Simulation summary

Crystal, Space group, System, Method, Remark, Result
Ta2Si, "I4/mcm, no. 140", "freestanding 0.98-nm-diameter nanowire oriented along the [001] direction, 24 atoms per repeat, as Ta16Si8", RPBE on rescaled r2SCAN geometries, partly reconstructed from the ideal cut; functionals differ widely on its moments, maximum magnetic moment per atomic site 0.26 μB; minimum local magnetic moment (negative if antiparallel to the largest) -0.01 μB; sum of local magnetic moments per 24-atom cell 1.11 μB
the reaction ScBr3* → ScBr2* + Br* on Al/Sc-terminated Al3Sc(111) precovered with 3.4 CH3CH(CH2)CH3 per nm², -, 1.16 nm² cell, rev-vdW-DF2, "this method missed its lab check on clean surfaces' barriers; the barrier may be too high, as the path starts above the reactants' lowest state; the saddle has no imaginary mode on a rigid slab; the layer rearranges into a higher form than its reference, and a lower one may exist; any barrier to entering the layer is left out", apparent activation energy relative to the gas-phase reactant -0.83 eV
a bilayer of GaSe-type Ga2SeTe (Se-Ga-Ga-Te from the bottom) on SnSe2 sliding from AbC AbbA to AbC BccB stacking, -, "sites lettered from the bottom, anions in capitals, strained to a common lattice", DFT (LDA), "not checked against measurements; rough, as the gap is nearly or fully closed", "change in the electrostatic potential step (top vacuum minus bottom vacuum) 66.3 mV; 2D ferroelectric polarization (half the magnitude of the out-of-plane dipole change per area on switching) 0.294 pC/m; ΔEs per unit cell, starting from AbC AbbA stacking 29.00 meV per unit cell; interlayer sliding barrier per unit area leaving AbC AbbA stacking 2.296 meV Å⁻²; energy barrier to sliding out of AbC BccB stacking 15.04 meV per unit cell; peak interlayer shear stress (out of AbC AbbA stacking) 495 MPa"
α-cristobalite SiO2(101) with 4.9 single silanols per nm², -, "reaction O-SiMe2Cl* + NH3 → O-SiMe2(NH2)* + HCl (co-reactant's ligand exchange; following O-H* + SiMe2Cl2 → O-SiMe2Cl* + HCl; the grafted Si is bonded to one O of the surface), 1.63 nm² cell", HSE06-D3(BJ)//r2SCAN+rVV10 with a CCSD(T) cluster correction, not checked against measurements, "initial-state adsorption energy ΔE_ads (negative if energetically favourable) -0.68 eV; E_rxn (non-interacting reactants to non-interacting products) 0.35 eV; ΔE (separated reactants → adsorbed products, before desorption) -0.07 eV; volatile by-product desorption energy 0.42 eV"
oxidation of the Si–Ge bond in SiGe (modeled by the cluster SiH2(OH)-GeH3) by H2O2 combined with HF in aqueous solution, -, "3 further explicit waters, etchant at 1 mol/L, its parts already together, multistep oxidation", ωB97M-V/SMD//B3LYP-D4, this method missed its lab check, "ΔGRC relative to isolated reactants (T = 25 °C) 19.2 kJ/mol; ΔG_TS1 vs. isolated reactants (Si–O bond making plus 5 H transfers, T = 25 °C) 62.0 kJ/mol; Gibbs free energy of the intermediate (adduct) relative to the separated reactants at 25 °C 30.7 kJ/mol; Gibbs free energy of TS2 relative to separated reactants (Ge–O formation, Si–Ge cleavage, O–O cleavage and 3 H transfers, 25 °C) 89.0 kJ/mol; G_rel of the product complex (25 °C, reference: infinitely separated reactants) -450.6 kJ/mol"
3C-GaP, -, "tellurium substituting for phosphorus next to a gallium vacancy defect, charge +1, spin 3/2, about C3v symmetry, nucleus: Ga with 4 P at 2.35 to 2.36 Å, 2.35 Å from the atom with the most spin, mean of 6 alike", r2SCAN on HSE06 geometries, the ground state is unsure, ∫(ρ↑ − ρ↓) dV over the atom's Voronoi cell 0.005 electrons
a shorted capacitor of polar (Pca21) HfO2 (001) between W(110) electrodes, -, "8 cation planes thick, bcc W strained to fit the film, abrupt single-domain model, polarization counted from cubic fluorite, with 1/2 O removed for each outermost cation at its top interface, at the top electrode", TASK on r2SCAN+rVV10 geometries, the same calculation in r2SCAN+rVV10 missed its lab check; includes any change in the interface's bonding, electron barrier change ΔΦn upon polarization switching (away from the electrode minus toward it) 0.42 eV
"elementary step Al(CH3CH(CH2)CH3)3I(ads) → Al(CH3CH(CH2)CH3)3(ads) + I(ads) on η2-CuAl(001) with Al/Cu termination, axes ordered b < c < a", -, -, RPBE//rev-vdW-DF2, -, "ETS − EIS, with the adsorbed reactant as initial state 0.28 eV"